First-principles data

| Crystal | System | Method | Remark | Result |
|---|---|---|---|---|
| gallium(III) arsenide (GaAs) | B–vacancy defect pair (BGa–VGa), charge -3, Cs symmetry, atom: the defect's B, with 4 As as neighbours | DFT-r2SCAN | - | single-atom (Einstein) wavenumber (stiffest axis, with all other atoms held) 510 cm-1; single-atom (Einstein) wavenumber (middle axis, with all other atoms held) 453 cm-1; single-atom (Einstein) wavenumber (softest axis, with all other atoms held) 436 cm-1 |
| 4 ML MoSe<sub>2</sub> with layer sequence (AbA)(BcB)(AbA)(BaB) | anion positions in capital letters, lowest atomic plane first | optB86b-vdW | not checked against measurements | calculated band gap 0.96 eV |